* Sn2SiSe3S (Cc): Hartree-Fock (remark: doubtful: it includes the strain energy of another functional's geometry) relative energy vs. the Cm ordering with 56% heteroatomic pairs 18.17 meV atom⁻¹